r2SCAN+rVV10 run on monoclinic C15H16N2O6 (P2_1) finished: enthalpy of formation = -0.26 eV/atom
r2SCAN+rVV10 run on monoclinic CsTlNbBr6 (C2/c) finished: hole effective mass along the b axis = 2.7 m_0, m* of holes at 2° from the normal to (100) = 2.7 m_0, hole effective mass at 2° from the c axis = 41 m_0
HSE06 run on tetragonal CuInBr4 (P-42c) finished: calculated minimum direct band gap = 2.57 eV, calculated SOC-corrected band gap = 2.55 eV
HSE06 run on cubic Cu3WO6 (Pa-3) finished: calculated band gap Eg = 3.51 eV
r²SCAN run on Mg5Ag4Sn (P4/mmm) finished: D(EF) = 0.27 per eV per atom
r²SCAN run on Ca4AlSn3 (I4/mcm) finished: volume per atom = 27.7 A^3/atom
r²SCAN run on tetragonal Y3Pd2Ag (P4/mmm) finished: spectral width of the hyperbolic regime = 0.00 eV, mean imaginary part of the interband dielectric function from 800 to 2500 nm = 16
r²SCAN run on tetragonal Zr4GaGe7 (I-4m2) finished: average net Bader charge per Zr atom = 1.44 e, average net Bader charge per Ga atom = -0.23 e, average net Bader charge per Ge atom = -0.79 e
r2SCAN+U run on monoclinic AmMoO4 (C2/c) finished: incompressibility = 132 GPa
r²SCAN run on tetragonal Mg2ZnGa8 (P4/mmm) finished: mean Bader atomic volume of magnesium = 6.2 Å^3, mean Bader atomic volume of zinc = 15.8 Å^3, mean Bader atomic volume of gallium = 21.1 Å^3
r2SCAN+rVV10 run on orthorhombic Fr4IBr3 (Cmmm) finished: I 5p orbital occupancy per atom = 5.7, occupied I 5p band centre relative to the VBM = -0.17 eV, Br 4p orbital occupancy per atom = 5.8, occupied Br 4p band centre relative to the VBM = -0.58 eV
r2SCAN+rVV10 run on spinel Yb2MgSe4 finished: magnesium electric field gradient (Vzz) = -0.01 ×10²¹ V/m², selenium electric field gradient (Vzz) = 2.15 ×10²¹ V/m², (Vxx − Vyy)/Vzz at the Se site = 0.30
r²SCAN run on orthorhombic Hf3TaGa2 (Fmm2) finished: reflectance dip wavelength = 510 nm, reflectance at the local minimum of the reflection spectrum = 44 %
HSE06 run on triclinic C18H32CuN2O16 (P-1) finished: calculated band gap Eg = 4.43 eV
r²SCAN run on tetragonal Cu3Ag4 (I4/mmm) finished: imaginary dielectric function ε2 (interband only) at 3 eV = 3.8, imaginary dielectric function ε2 (interband only) at 5 eV = 4.2
r²SCAN run on tetragonal MgRh4Zn2Al (P4/mmm) finished: enthalpy of formation = -0.66 eV/atom
r²SCAN run on hexagonal NbZn15 (P-6m2) finished: σ_abs/V for a small spherical nanoparticle in water at λ = 400–700 nm = 8.2 μm²/μm³, σ_abs/V for a small spherical nanoparticle in water at λ = 700–1350 nm = 3.0 μm²/μm³
r²SCAN run on rhombohedral RbBa2Os3O12 (R-3m) finished: calculated band gap Eg = 0.00 eV
r²SCAN run on Cs2Rb3ReO6 (C2/m) finished: electron m* at 19° relative to the a–b plane normal = 0.77 m_0, electron effective mass along the b axis = 0.93 m_0, conduction-band effective mass at 19° from the a axis = 1.3 m_0
r²SCAN run on hexagonal Tm5Ir3 (P6_3/mcm) finished: Tm 5d orbital occupancy per atom = 2.0, occupied Tm 5d band centre relative to EF = -2.68 eV, Ir 5d orbital occupancy per atom = 8.1, occupied Ir 5d band centre relative to EF = -2.78 eV
HSE06 run on rhombohedral NaAc2TaS6 (R-3) finished: calculated minimum direct band gap = 1.92 eV, calculated SOC-corrected band gap = 1.86 eV, calculated spin-orbit-corrected direct band-gap energy = 1.90 eV
HSE06 run on orthorhombic Ni6S5 (Cmc2_1) finished: calculated band gap Eg = 0.60 eV
r2SCAN shifted to the HSE06 gap run on orthorhombic LaGdS3 (Pnma) finished: n (E ∥ a, λ = 589 nm) = 2.83, refractive index for 589 nm light polarised parallel to the b-axis = 2.85, nc(589 nm) = 2.88
r²SCAN run on Pt2ZnGa (P4/mmm) finished: enthalpy of formation = -0.61 eV/atom
r2SCAN+U run on monoclinic Ca2CoWO6 (C2/m) finished: Co 3d orbital occupancy per atom = 7.2, occupied Co 3d band centre relative to the VBM = -2.59 eV, W 5d orbital occupancy per atom = 3.0, occupied W 5d band centre relative to the VBM = -5.17 eV, O 2p orbital occupancy per atom = 5.1, occupied O 2p band centre relative to the VBM = -3.19 eV
r²SCAN run on orthorhombic Mo3Rh4 (Immm) finished: ε1 at 633 nm = -8.8, imaginary part of the dielectric constant at a wavelength of 633 nm = 42
r2SCAN+rVV10 run on monoclinic Cs3Y2USe6 (C2/m) finished: electron effective mass along the b axis = 0.46 m_0, effective mass of electrons at an angle of 8° to the normal of the (100) plane = 0.47 m_0, electron effective mass along a direction 8° from [001] = 0.59 m_0
r²SCAN run on rock-salt NaCl (Fm-3m) finished: shear elastic modulus = 17.1 GPa, Young's modulus = 42.5 GPa, Poisson's ratio = 0.24, mass per unit volume = 2.20 g cm⁻³, bulk modulus (K) = 27.5 GPa, Ranganathan–Ostoja-Starzewski anisotropy index = 0.40 [measured: shear modulus 14.7 GPa (polycrystal, 98% dense), Young's modulus 39.96 GPa, Poisson's ratio 0.252 (halite), density 2.2 g/cm³ (rocksalt, 298 K), bulk modulus 25.3 GPa]
r²SCAN run on NiCuAu4 (C2/m) finished: total magnetic moment per atom = 0.10 μB/atom
r²SCAN run on monoclinic Ba2Cu5F14 (C2/c) finished: pressure coefficient of the band gap dE_g/dP = 5.3 meV/GPa, calculated slope of Eg versus the natural logarithm of volume = -0.32 eV, calculated logarithmic volume derivative of the minimum direct bandgap = -0.40 eV, logarithmic volume derivative of the magnetic moment = 0.02, bulk modulus (K) = 59.9 GPa
r²SCAN run on cubic TaFe (Pm-3m) finished: calculated band gap Eg = 0.00 eV
r²SCAN run on tetragonal Sc5Co4Ag (P4/mmm) finished: shortest Sc–Co bond length = 2.68 Å, shortest Sc–Ag bond length = 3.00 Å